Computed values

## monoclinic In₃P₂Sb (Cm, No. 8), point defect Ga_In (site 1 of 6), 1 of 18 replaced
DFT-LDA results
calculated gap between filled and empty levels: 0.000 eV